DFT results

HSE06 on r2SCAN+rVV10 geometries predicts that Mg-Ti co-doped wurtzite AlN with 16.7% Mg and 16.7% Ti on the cation sites ((0001) film with εxx = εyy = 0% in the film plane, one Al32Mg8Ti8N48 SQS supercell, all dipoles reversed together via the layered hexagonal structure) (remark: not checked against measurements) has a switching barrier of 253.6 meV per formula unit.

HSE06 on r2SCAN+rVV10 geometries gives Be-Zr co-doped wurtzite AlN with 8.33% Be and 8.33% Zr on the cation sites (unstressed, one Al40Be4Zr4N48 SQS, uniform polarity inversion across the flat-layer hexagonal state) (remark: not checked against measurements) a switching barrier of 174.4 meV per formula unit.